First-principles data

Crystal & Space group & System & Theory & Volume [Å³ per atom] \\
\hline
trigonal Co2NiCu2 & P3m1 & -1.5% [0001] uniaxial strain & EAM (force field) & 11.3 \\